Computed values

Task: estimate the r²SCAN result for an O atom (bonded to 3 In and 1 Ga; 2.28 Å from the defect) at an O vacancy (charge +2; the missing O was bonded to 3 In and 1 Ga; nearest metals Ga at 2.1 Å, In at 2.3 Å, In at 2.4 Å, In at 2.5 Å and Zn at 3.1 Å) in InGaZnO4 in the amorphous state (remark: such values missed their lab check; a learned potential made the glass; includes a lasting rearrangement of the glass).
Answer: quadrupole coupling C_Q of ¹⁷O 3.09 MHz and field-gradient asymmetry η 0.84

Task: estimate the r2SCAN+rVV10 result for ZrO2 in the tetragonal P42/nmc structure with La replacing 6.25% of the cations, charge-balanced by vacancies on 1.56% of the O sites (stress-free, one quasi-random Zr30La2O63 cell).
Answer: mean Born effective charge of La 4.28 e, mean Born effective charge of Zr 5.42 e and mean Born effective charge of O -2.72 e

Q: What does LC-ωPBE-D3(BJ)/SMD//B3LYP-D4 give for the aqueous silicon nitride etch step in which water breaks the Si-N bond of the model cluster Si(NHSiH3)2(OH)-NHSiH3 with the help of ethylene diamine (3 further explicit waters, etchant at 1 mol/L, associative path) (remark: this method missed its lab check)?
A: The Gibbs energy of the reactant complex relative to the separated reactants (25 °C) is 10.5 kJ/mol, the Gibbs energy of the first transition state relative to the separated reactants (Si-O forms, 25 °C) is 65.3 kJ/mol, the Gibbs energy of the first intermediate relative to the separated reactants (adduct, 25 °C) is 56.5 kJ/mol, the Gibbs energy of the second intermediate relative to the separated reactants (adduct, 25 °C) is 46.2 kJ/mol, the Gibbs energy of the third transition state relative to the separated reactants (H transfer, 25 °C) is 60.9 kJ/mol and the Gibbs energy of the third intermediate relative to the separated reactants (adduct, 25 °C) is 33.1 kJ/mol.

Q: What does r2SCAN+rVV10 give for P6_3mc GaN (stress-free) (remark: not checked against measurements)?
A: The electromechanical coupling kt² is 1.6 %.

Q: What does ωB97M-V/SMD//B3LYP-D4 give for aqueous Si-O scission with F⁻ as the etching species (SiF3-OSi(OH)F2 cluster for SiO2) (3 further explicit waters, etchant at 1 mol/L, associative path) (remark: this method missed its lab check; no saddle was found, so a constrained structure stands in for it)?
A: The electronic energy of the first transition state relative to the separated reactants (Si-O forms and 2 H transfers) is -54.1 kJ/mol.

Q: What does detailed balance with unit sticking on r2SCAN+rVV10//rev-vdW-DF2 give for atomic F adsorbed on Si-terminated hexagonal MoSi2(10-11) (remark: the same calculation in rev-vdW-DF2 missed its lab check on binding energies)?
A: The log10 of the desorption rate constant in s⁻¹ (200 °C) is -38.3, the log10 of the desorption rate constant in s⁻¹ (300 °C) is -29.1 and the log10 of the desorption rate constant in s⁻¹ (400 °C) is -22.6.

Task: estimate the r2SCAN+rVV10 on rev-vdW-DF2 geometries result for an ordered monolayer of the thiol C8H18S (R-SH → RS* + ½ H2, R = octyl) on clean Ru(0001) single-crystal surface (5.29 molecules per nm², 1 per cell) (remark: this kind of calculation missed its lab check; such changes were mostly too negative).
Answer: change in work function on coating -2.44 eV

Task: estimate the rev-vdW-DF2 result for one Sb-for-Si substitution 5.3 Å deep in ZrSi2(021) with Si termination (axes c < a < b) (remark: this method missed its lab check on pure metals).
Answer: substitution energy (Sb taken from gaseous SbH3 minus 3/2 H2, Si returned to solid Si) -0.94 eV

Task: estimate the r2SCAN with semicore states result for an O atom (bonded to 4 In at 2.11 to 2.30 Å) in amorphous mixed oxide of indium, gallium and zinc in the atomic proportions 10:1:1 (defect-free, quenched sample 4) (remark: such values missed their lab check; a learned potential made the glass).
Answer: quadrupole coupling C_Q of ¹⁷O -2.23 MHz

Task: estimate the LDA on r2SCAN+rVV10 geometries result for the Mg-for-Ti substitution complexed with V_O at a tetragonal PbTiO3 180° DW (wall plane (100)) (with a and b clamped to SrTiO3, charge 0, defect at (0.5, 0.5, 0.5) and (0.5, 0.5, 0) of the non-polar parent's cell, one defect per 65 Å² of wall, wall moving held flat) (remark: not checked against measurements; may not be converged with the cell's length).
Answer: barrier for the same area of wall without the defect 0.360 eV

Q: What does HSE06 on r2SCAN geometries give for a Ga atom (bonded to 4 O; 2.77 Å from the defect) at interstitial H (charge +1; as a hydroxyl; nearest metals Ga at 2.4 Å, Ga at 2.6 Å, In at 2.6 Å, Ga at 2.8 Å and Ga at 2.9 Å) in amorphous In-Ga-Zn oxide (In:Ga:Zn = 1:4:1) (remark: such values missed their lab check; a learned potential made the glass; includes a lasting rearrangement of the glass)?
A: The quadrupole coupling C_Q of ⁷¹Ga is -16.6 MHz.

Q: What does B3LYP-D4/C-PCM give for the first transition state for cleavage of the Sn–O bond in the SnO2 cluster model Sn(OH)3-OSn(OH)3 by HF2⁻ in aqueous solution (no further explicit waters, etchant at 1 mol/L, a path on which the metal first binds the new group; at this point: Sn-F forms and H transfer)?
A: The Sn-O distance (bond to the leaving group) is 1.979 Å, the magnitude of the imaginary frequency is 73 cm-1, the Sn-F distance (forming bond) is 3.014 Å and the angle between the forming bond and the bond to the leaving group is 80 degrees.